Calculated properties

TiSi<sub>2</sub>O<sub>6</sub> in C222, No. 21, neutral Ti vacancy (VTi), 36 atoms/cell by LDA -> total magnetization of the cell 4 μ_B, highest spin moment of any atom 0.909 μ_B